- Xe (xenon) in Fm-3m, No. 225: HSE06+BSE (remark: doubtful: the result may owe much to the strain of another method's geometry) lowest direct exciton binding energy 1.572 eV; vs lab value: Xe (solid, Fm-3m): exciton binding energy = 1 eV (Frenkel exciton, gap minus lowest exciton energy)
- Na3SeO4F in I4/mcm: HSE06+BSE lowest direct exciton binding energy 2.171 eV, refractive index n at 589 nm with electron-hole interaction 1.620
- monoclinic benzene (C6H6), at a pressure of 1 GPa: HSE06+BSE lowest direct exciton binding energy 1.900 eV, refractive index n at 589 nm with electron-hole interaction 1.944
- CH3N3O2Se in P-1, No. 2, (010) in-plane biaxial strain of +0.8%: HSE06+BSE lowest direct exciton binding energy 3.318 eV, energy of the first bright exciton 3.070 eV